AuCuY2 (space group Fm-3m, cubic) was studied in CHGNet 0.3.0 (machine-learned potential), where its excess enthalpy over a mechanical mixture of Pm-3m YCu and Pm-3m YAu equals -7.053 meV/atom.

Measurements on MnTe (NiAs type, P63/mmc) find an ordered moment of 5 μB (for Mn). Within r2SCAN, MnTe (space group Cmc21) is found to have a largest atomic spin magnetic moment of 4.251 Bohr magnetons.

A fluorine substitutional on oxygen (site 3 of 3) in monoclinic GaInO3 (space group C2/m, monoclinic) (16.7% F) was studied in PBEsol, where its lattice parameter along the a axis equals 13.24 Å, its lattice parameter b equals 3.252 Å, its lattice constant c equals 6.192 Å, its average distance from the impurity site to its closest neighbour equals 1.897 Å and its change in average atomic volume equals 5.756 %.

Measurements on Zr (phase not stated) find a work function of 4.13 eV (Richardson constant, A0 = 330 A/cm2K2, thermionic emission). The (001) face of face-centered cubic zirconium (4.5 Å film) was studied in r2SCAN, where its workfunction equals 4.00 eV.

In the lab, Bi2Te2Se (R-3m) shows a = 4.28, c = 29.86 Å and a density of 8.08 g/cm³ (kawazulite, calculated from X-ray cell). Bi2Te2Se (space group R-3m) was studied in PBE+D3(BJ), where its lattice parameter along the a axis equals 4.296 Å, its lattice constant c equals 29.76 Å, its theoretical density equals 7.875 g/cc, its average nearest-neighbor distance equals 3.058 Å and its average layer-to-layer distance equals 9.921 Å.

Ga2InO6Sc (space group P-3m1, trigonal) was studied in PBEsol, where its cell volume per atom equals 11.3 Å3/atom.

Within HSE06@PBE, the (11-20) face of AsKMg (space group P63mc, hexagonal) (4.5 Å film) is found to have an E_vac − E_VBM of 3.42 eV.

Neutral interstitial arsenic in gallium arsenide (GaAs) (space group R-3m, rhombohedral) (28-atom cell, As-rich) was studied in LDA (remark: doubtful: it includes the strain energy of another functional's geometry), where its formation energy equals 2.28 eV.